With PET-MAD-S 1.6 (machine-learned potential), we obtain for MgScCuZn [#215] a polycrystalline transverse sound velocity of 2.785 km/s and an elastic Debye temperature θ<sub>D</sub> of 358.1 K.
Calculations on FrLiHgSe<sub>2</sub> [#119] with DFT-PBEsol yield a polycrystalline transverse sound velocity of 1.472 km/s and an elastic Debye temperature θ<sub>D</sub> of 159.8 K.
With DFT-PBEsol, we obtain for SrCaV<sub>2</sub>O<sub>7</sub> [#5] a polycrystalline transverse sound velocity of 2.805 km/s and an elastic Debye temperature θ<sub>D</sub> of 377.2 K.
Calculations on ordered AuAlSe<sub>0.5</sub>S<sub>1.5</sub> [#5] (in the unit cell of Ag<sub>2</sub>Al<sub>2</sub>SeS<sub>3</sub>) with DFT-r2SCAN yield a polycrystalline transverse sound velocity of 1.749 km/s and an elastic Debye temperature θ<sub>D</sub> of 207.1 K.
Calculations on Mn2IrRu2PtAl2 [P-4m2] (on the lattice of Mn2IrCo2PtAl2) with DFT-r2SCAN yield a polycrystalline transverse sound velocity of 3.371 km/s and an elastic Debye temperature θ<sub>D</sub> of 476.3 K.
With PET-OMAD-S (machine-learned potential), we obtain for MgZn2HgSe4 [Aem2] a polycrystalline transverse sound velocity of 1.859 km/s and an elastic Debye temperature θ<sub>D</sub> of 213.3 K.
As measured, Pu (alpha, P21/m) has a transverse speed of sound of 1.49 km/s (298 K). As measured, Pu (monoclinic, P21/m) has a Debye temperature of 176 K. With DFT-PBEsol, we obtain for Pu [#139] a polycrystalline transverse sound velocity of 1.135 km/s and an elastic Debye temperature θ<sub>D</sub> of 139.7 K.
With DFT-r2SCAN, we obtain for Fe<sub>13</sub>CoIr<sub>2</sub> [#123] a polycrystalline transverse sound velocity of 3.043 km/s and an elastic Debye temperature θ<sub>D</sub> of 440.6 K.